First-principles data

HSE06-D3(BJ)//r2SCAN+rVV10 run on sixfold-coordinated site on the α-AlF3 (01-12) surface, reaction Al* + 3 F* + 2 NH3(g) → Al vacancy + AlF3(NH3)2(g) at a top Al atom (originally bonded to 6 F), simulation cell with a 1.92 nm² cross-section parallel to the surface (remark: not checked against measurements) finished: overall reaction energy per atom removed = 2.58 eV